First-principles data

| formula | symmetry | system | theory | remark | κ_L reduction at room temperature [%] | 1/κ_defective − 1/κ_pristine at room temperature [m K/kW] |
|---|---|---|---|---|---|---|
| IGZO (ZnInGaO₄) | R3m, No. 160 | manganese atom occupying an indium lattice site (MnIn), orientationally averaged, ordered configuration, 1×10²⁰ cm⁻³ defects in the +1 charge state with 3 unpaired electrons each, without scattering by free carriers | HSE06 (partly with r2SCAN force constants) + T-matrix and Boltzmann transport | the same calculation in r2SCAN missed its lab check on dopants that give free carriers; the defect's scattering is probably a little low; leaves out scattering by the defect's spin or reorientation; the change in the bonds probably reaches beyond the atoms calculated; the real, disordered material conducts heat much less well; probably a little high, from the phonon mesh | 10 | 4.8 |
| cubic BAs | F-43m | Cl on As's site, charge +2, no free-carrier scattering, 1e20 defects/cm³ | r2SCAN + T-matrix and Boltzmann transport | this method missed its lab check on dopants that give free carriers; rough, as an atom is too loosely held to be harmonic | 94 | 11 |